Q: What does SevenNet-l3i5 (machine-learned potential) give for Sn₁₂Cr in Im3̄?
A: The isotropic shear modulus μ (Hill approximation) is 3.73 GPa, the isotropic Young's modulus in the Voigt–Reuss–Hill (VRH) scheme is 10.83 GPa, the elastic stiffness coefficient c11 is 43.53 GPa, the elastic stiffness coefficient c12 is 35.72 GPa, the elastic stiffness coefficient c44 is 3.61 GPa and the Poisson's ratio from the Hill-averaged bulk and shear moduli is 0.453.

Task: estimate the MACE-MPA-0 (machine-learned potential) result for Mn₅Ge in R32 (remark: not the ground state).
Answer: isotropic shear modulus μ (Hill approximation) 54.32 GPa, isotropic Young's modulus in the Voigt–Reuss–Hill (VRH) scheme 145.0 GPa, elastic stiffness coefficient c11 258.4 GPa, elastic stiffness coefficient c12 149.4 GPa, elastic stiffness coefficient c13 64.94 GPa and elastic stiffness coefficient c33 252.1 GPa

Q: What does SevenNet-0 (machine-learned potential) give for PdNb₃O₈ in Cm (remark: doubtful: the cell is unstable against strain in DFT)?
A: The isotropic shear modulus μ (Hill approximation) is 19.40 GPa, the isotropic Young's modulus in the Voigt–Reuss–Hill (VRH) scheme is 51.52 GPa, the Poisson's ratio from the Hill-averaged bulk and shear moduli is 0.328, the longitudinal sound velocity vl (polycrystalline) is 4.174 km/s, the transverse wave speed cT in a polycrystalline solid is 2.112 km/s and the θD^el is 277.9 K.

Task: estimate the MACE-MPA-0 (machine-learned potential) result for alpha-MoGe₂.
Answer: isotropic shear modulus μ (Hill approximation) 99.36 GPa, isotropic Young's modulus in the Voigt–Reuss–Hill (VRH) scheme 246.2 GPa, Poisson's ratio from the Hill-averaged bulk and shear moduli 0.239, longitudinal sound velocity vl (polycrystalline) 5.921 km/s, transverse wave speed cT in a polycrystalline solid 3.467 km/s and θD^el 452.8 K

Task: estimate the PET-OMat-S (machine-learned potential) result for ScNa₂SbSe₄ in P2/m.
Answer: isotropic shear modulus μ (Hill approximation) 23.51 GPa, isotropic Young's modulus in the Voigt–Reuss–Hill (VRH) scheme 58.64 GPa, Poisson's ratio from the Hill-averaged bulk and shear moduli 0.247, longitudinal sound velocity vl (polycrystalline) 3.996 km/s, transverse wave speed cT in a polycrystalline solid 2.317 km/s and θD^el 261.6 K

Q: What does PET-OMAD-S (machine-learned potential) give for PbSnPd₅ in P4/mmm?
A: The isotropic shear modulus μ (Hill approximation) is 47.29 GPa, the isotropic Young's modulus in the Voigt–Reuss–Hill (VRH) scheme is 127.3 GPa, the elastic stiffness coefficient c11 is 180.9 GPa, the elastic stiffness coefficient c12 is 111.2 GPa, the elastic stiffness coefficient c13 is 119.1 GPa and the elastic stiffness coefficient c33 is 177.8 GPa.

Task: estimate the GGA-PBEsol result for PbCsH in P2₁/m.
Answer: isotropic shear modulus μ (Hill approximation) 5.20 GPa, isotropic Young's modulus in the Voigt–Reuss–Hill (VRH) scheme 13.45 GPa, Poisson's ratio from the Hill-averaged bulk and shear moduli 0.293, longitudinal sound velocity vl (polycrystalline) 1.794 km/s and transverse wave speed cT in a polycrystalline solid 0.971 km/s

Q: What does SevenNet-l3i5 (machine-learned potential) give for RhCaCl₆ in R3̄?
A: The isotropic shear modulus μ (Hill approximation) is 9.61 GPa, the isotropic Young's modulus in the Voigt–Reuss–Hill (VRH) scheme is 24.30 GPa, the elastic stiffness coefficient c11 is 26.22 GPa, the elastic stiffness coefficient c12 is 6.11 GPa, the elastic stiffness coefficient c13 is 14.70 GPa and the elastic stiffness coefficient c33 is 41.17 GPa.

Task: estimate the EAM (force field) result for Ta4Pd in Fmmm (remark: doubtful: it relaxed to a cell whose proportions differ from the given one's by over 8%).
Answer: isotropic shear modulus μ (Hill approximation) 55.38 GPa, isotropic Young's modulus in the Voigt–Reuss–Hill (VRH) scheme 150.6 GPa, Poisson's ratio from the Hill-averaged bulk and shear moduli 0.360, longitudinal sound velocity vl (polycrystalline) 4.031 km/s, transverse wave speed cT in a polycrystalline solid 1.886 km/s and θD^el 242.5 K

Q: What does PET-OMat-S (machine-learned potential) give for Cu2ZnSiS3Te in P1?
A: The isotropic shear modulus μ (Hill approximation) is 31.14 GPa, the isotropic Young's modulus in the Voigt–Reuss–Hill (VRH) scheme is 80.82 GPa, the highest phonon frequency at q = 0 for the cell used in the calculation is 475.2 1/cm, the ΔE relative to the Cm ordered structure (50% unlike pairs) is 8.267 meV/atom, the Poisson's ratio from the Hill-averaged bulk and shear moduli is 0.297 and the longitudinal sound velocity vl (polycrystalline) is 4.878 km/s.

Q: What does N12 give for NaHF2 in R-3m?
A: The isotropic shear modulus μ (Hill approximation) is 12.79 GPa, the isotropic Young's modulus in the Voigt–Reuss–Hill (VRH) scheme is 34.30 GPa, the elastic stiffness coefficient c11 is 47.96 GPa, the elastic stiffness coefficient c12 is 18.36 GPa and the elastic stiffness coefficient c13 is 28.46 GPa.

Q: What does PET-OMat-S (machine-learned potential) give for W₄Ta₂C₃N₃ in P3m1?
A: The isotropic shear modulus μ (Hill approximation) is 201.3 GPa, the isotropic Young's modulus in the Voigt–Reuss–Hill (VRH) scheme is 506.3 GPa, the elastic stiffness coefficient c11 is 633.6 GPa, the elastic stiffness coefficient c12 is 200.5 GPa, the elastic stiffness coefficient c13 is 187.5 GPa and the elastic stiffness coefficient c33 is 718.8 GPa.